Simulation summary

| compound | space group | functional | bulk modulus B [GPa] |
|---|---|---|---|
| Sc5Ti3N8 | R-3m | r2SCAN+rVV10 | 247 |
| half-Heusler ScRhTe | - | r2SCAN meta-GGA | 121 |
| PtSnSe | P213 | r2SCAN meta-GGA | 116 |
| Sc4TiN5 | I4/mmm | r2SCAN meta-GGA | 226 |
| HgCdS2 | P3m1 | r2SCAN+rVV10 | 62 |
| TaIrSi | Pnma | r2SCAN+rVV10 | 285 |
| LiAg14In | Amm2 | r2SCAN meta-GGA | 94 |
| CaSnTeO6 | P312 | r2SCAN meta-GGA | 107 |
| ZnOsO4 | Cmmm | r2SCAN meta-GGA | 185 |
| Ni5Si2 | Cccm | GGA-PBEsol | 222 |
| Sc3Ni6Pb5 | Immm | r2SCAN meta-GGA | 103 |
| CdGa2SnAs4 | I-42m | r2SCAN meta-GGA | 63 |
| Al7W8TcO32 | Cm | r2SCAN+U | 237 |
| Mg14Ag13 | Pm-3m | r2SCAN meta-GGA | 69 |
| Ca12Fe8Zr7TiSi4O48 | P-1 | r2SCAN+U | 129 |
| Gd7BiNb8O32 | C2 | r2SCAN meta-GGA | 142 |
| Ni2Pd | I4/mmm | r2SCAN meta-GGA | 201 |
| Cd31WSe32 | Pm-3m | r2SCAN meta-GGA | 67 |
| LiFeTiO4 | Imma | r2SCAN+U | 133 |
| RhCu7 | Fm-3m | r2SCAN meta-GGA | 176 |
| Ag8Zn3NiSc4F28 | P-1 | r2SCAN meta-GGA | 69 |
| Hf2Zr2N3 | C2/m | GGA-PBEsol | 222 |
| CdPdTeO6 | P-31c | r2SCAN+rVV10 | 138 |
| Cu3Mo2O10 | P21/c | r2SCAN meta-GGA | 36 |